compound  system  theory  remark  ¹⁷O NMR quadrupolar coupling parameter C_Q [MHz]
low-density a-InGaZnO4 (ρ = 5.24 g/cm³)  O atom (bonded to 2 In and 1 Zn at 1.99 to 2.11 Å), defect-free, quenched sample 3  r2SCAN with semicore states  such values missed their lab check; a learned potential made the glass  3.39